Calculated properties

| crystal | case | functional | remark | interaction energy at a separation of 1 Å [eV] | interaction energy at a separation of 1.1 Å [eV] | interaction energy at a separation of 1.2 Å [eV] | interaction energy at a separation of 1.3 Å [eV] | interaction energy at a separation of 1.4 Å [eV] | interaction energy at a separation of 1.5 Å [eV] |
|---|---|---|---|---|---|---|---|---|---|
| O + Kr system (two neutral atoms in free space) | lowest-energy state found, with respect to the isolated atoms | scalar-relativistic MP2 | not checked against measurements | 42.56 | 24.41 | 13.92 | 7.903 | 4.506 | 2.655 |